First-principles data

The (112) surface of YNi₂Ge₃ [I4/mmm, no. 139] (spin-unpolarized) was studied in r2SCAN, where its surface energy equals 1.4 J m⁻².
Within r2SCAN, the (310) surface of Sc₆Te₂Se [C2/m, no. 12] is found to have a surface energy of 0.8 J m⁻².
Within PBEsol, the (001) surface of CoNi₃Ge₄ [Pm, no. 6] (spin-unpolarized) is found to have a surface energy of 1.7 J m⁻².
Within r2SCAN, the (001) surface of Ag₂S₃ [Fdd2, no. 43] is found to have a surface energy of 0.2 J m⁻².
Within r2SCAN, the (001) surface of Cu₂HgGeTeSe₃ [Cm, no. 8] is found to have a surface energy of 0.3 J m⁻².
Within r2SCAN, the (010) surface of Ti₃GeC [Cmcm, no. 63] is found to have a surface energy of 2.1 J m⁻².
Within r2SCAN, the (112) surface of Nb₄CoSi [P4/mcc, no. 124] (spin-unpolarized) is found to have a surface energy of 2.6 J m⁻².
The (100) surface of RbAlO2 [I-42d] was studied in r2SCAN, where its surface energy equals 1.2 J m⁻².
Within r2SCAN+rVV10, the (201) surface of pyrite-type MgTe2 [Pa-3] is found to have a surface energy of 0.6 J m⁻².
The (310) surface of CsI2 [I4/mmm] was studied in r2SCAN+rVV10, where its surface energy equals 0.2 J m⁻².
Within r2SCAN, the (101̄1) surface of Sc₄SbTe₃ [P6₃/mmc, no. 194] is found to have a surface energy of 0.7 J m⁻².
Within r2SCAN, the (202̄1) surface of MoNi₁₅Si₂₄ [P3m1, no. 156] (spin-unpolarized) is found to have a surface energy of 1.6 J m⁻².
Within r2SCAN+rVV10, the (011) surface of Cs3(SH)S [P21/c] is found to have a surface energy of 0.2 J m⁻².
Within r2SCAN+rVV10, the (011) surface of Tl₂PbSb [Pbcm, no. 57] (remark: perhaps lowered by a distortion) is found to have a surface energy of 0.4 J m⁻².
The (202̄1) surface of Zr₂GaN [P6₃/mmc, no. 194] was studied in r2SCAN, where its surface energy equals 1.7 J m⁻².
The (110) surface of Ba₂ZnP₂ [Ibam, no. 72] was studied in r2SCAN+rVV10, where its surface energy equals 0.6 J m⁻².